{"formula": "Na2AgPO4(100) surface", "sg": "#121", "case": "7.2 Å thick film", "xc": "r2SCAN meta-GGA", "surface energy [J/m²]": 0.96}